First-principles data

Crystal & Symmetry & Theory & Average interband ε₂ between 800 and 2500 nm \\
\hline
MgZr$_{3}$Tc$_{2}$ & P4/mmm, #123 & r²SCAN & 25 \\